{"compound": "Sr3SbBr3", "space_group": "I4132", "method": "r2SCAN", "formation energy [eV/atom]": -2.02}
{"compound": "TiO2", "space_group": "I4/mmm", "system": "(110) surface, slab: large", "method": "the study of adsorption in HSE06+D4 (starting from r2SCAN's structures)", "adsorption energy of OH by HSE06+D4 [eV]": 2.25}